crystal; space group; system; functional; remark; result; lab value
tetragonal AlGaTeSe4; I-4; -; LDA; -; "transverse speed of sound in a polycrystal 2.146 km/s; elastic Debye temperature 243.4 K"; -
cubic nickel germanate; Fd-3m; -; HSE06; -; "calculated widest gap near the Fermi level 3.796 eV; calculated gap between filled and empty levels 3.796 eV; largest spin moment on one atom 1.710 μB"; ordered moment = 2.2 μB (cubic, for Ni, 4.2 K)
rhombohedral Pb4CdSTe4 (11-20) surface; R-3m; 4.4 Å thick film; HSE06; -; calculated band gap 1.88 eV; -
rhombohedral MgCoO3 (10-11) surface; R-3; 8.1 Å thick film; PBEsol; -; largest spin moment on one atom 1.867 μB; -
Hf5TaC6; C2/m; (010) surface, 9.7 Å film; PBEsol; -; calculated band gap 0.00 eV; -
hexagonal V4InC2As; P-6m2; -; PBEsol; -; formation energy -0.54 eV/atom; -
trigonal RuIr (10-10) surface; P-3m1; 4.7 Å thick film; r2SCAN+rVV10; doubtful: it includes the strain energy of another functional's geometry; surface energy 3.13 J/m2; -
Ag2PdSn; P-6m2; (11-20) surface, 6.0 Å film; HLE17; doubtful; density of states within about 0.2 eV of the Fermi level 0.411 states/eV per atom; -
monoclinic Pd8AgZn2; C2/m; neutral Pd vacancy defect (site 2 of 4), 33-site supercell; r2SCAN; -; "mean outward shift of the defect site's first shell of neighbours -0.053 Å; largest shift of a host atom 0.153 Å"; -
orthorhombic VWAsP (010) surface; Pmn2_1; 5.7 Å thick film; HSE06; -; density of states within about 0.2 eV of the Fermi level 0.465 states/eV per atom; -
orthorhombic CsCdZn3As3; Pmm2; -; PBEsol+D3; -; calculated gap between filled and empty levels 0.000 eV; -
monoclinic TiCoNi4Al4; Cm; -; SevenNet-l3i5 (machine-learned potential); -; lowest optical phonon at the zone centre (negative if imaginary) 99.07 cm⁻¹; -
MgHgZn2Se4; I-42m; Bi substituting for Se, 1 in 16; r2SCAN+D3(BJ)-ATM; -; "calculated widest gap near the Fermi level 0.488 eV; calculated gap between filled and empty levels 0.000 eV"; -
FeGe2; I4/mcm; Rh substituting for Ge, 1 in 16; PBEsol; -; substitution energy 0.47 eV; -
SbSeCl; C2/m; -; rVV10; -; formation energy -0.61 eV/atom; -
Mg2Sn2GeO8; C2/m; neutral O vacancy (next to 3 Mg and 1 Sn), 26-atom cell, from the pure elements; HSE06; -; formation energy 4.05 eV; -
monoclinic Sr2TiPbO6; P2_1/c; neutral Pb vacancy defect, vs. pure elements, 40 atoms/cell; r2SCAN; -; formation energy 7.68 eV; -
orthorhombic RuCo4Al2Si3; Amm2; -; PBEsol; -; net magnetic moment 0.22 μB/atom; -
La2RuSi; R3m; (11-20) surface, 10.4 Å film; r2SCAN+SOC; doubtful: it includes the strain energy of another functional's geometry; surface energy 0.96 J/m2; -
trigonal CuSnSb (11-20) surface; P3m1; 6.1 Å thick film; r2SCAN; -; surface energy 0.48 J/m2; -
La2Cu2Ga; Immm; (100) surface, 6.4 Å film; EV93; -; density of states within about 0.2 eV of the Fermi level 0.852 states/eV per atom; -
tetragonal BaMg2AuZn (100) surface; I4mm; 9.0 Å thick film; r2SCAN; -; calculated band gap 0.00 eV; -
monoclinic Mn2Al3Si2; Cm; -; PBEsol; -; formation energy -0.32 eV/atom; -
monoclinic CsKNH5; Cm; -; r2SCAN; -; volume 18.1 Å³/atom; -